DFT results

- tetragonal GdFeSi (P4/nmm), substitutional Ge impurity at the Si site, site fraction 1/8: PBEsol a-axis lattice constant 3.999 Å, cell length c 6.554 Å, average distance from the dopant site to its 4 nearest neighbors 2.381 Å, relative change in volume per atom 0.453 %
- Sc2Mn2CSi2 (I4/mmm), neutral Sc interstitial, 35-atom cell: r2SCAN+rVV10 electronic DOS in a window of about ±0.4 eV centered on the Fermi energy 0.629 states/eV per atom, degree of spin polarisation around E_F 3.84 %, maximum spin magnetic moment on a single atom 1.153 Bohr magnetons
- Ti6CoSe2 (P-62m): vdW-DF3-opt2 V/N 15.3 A^3/atom
- rhombohedral AgCrTe2 (R-3m): LDA (remark: doubtful: it includes the strain energy of another functional's geometry) ΔE_f 0.09 eV atom⁻¹